Computed values

HfO2 [Pca21], Mg on Hf's site next to Ti on Hf's site, charge -1, spin 1/2, about C1 symmetry, nucleus: Ti with 7 O at 1.78 to 2.52 Å, part of the defect, 3.53 Å from the atom with the most spin | DD-PBE0 on HSE06 geometries (remark: this charge is never the stable one; the electron may be partly the host's own) | atomic spin population (Voronoi partitioning) -0.001 electrons
4H-SiC, complex formed by B incorporated on the C sublattice and vanadium incorporated on the Si sublattice, 4H polytype, charge -1, spin 1/2, on the quasi-cubic site of C and the quasi-cubic site of Si, about Cs symmetry, nucleus: Si with 4 C at 1.86 to 1.90 Å, 3.0 Å from the atom with the most spin, mean of 2 alike | r2SCAN on HSE06 geometries (remark: a mean over unlike nuclei or directions; sensitive to the k-mesh) | atomic spin population (Voronoi partitioning) 0.008 electrons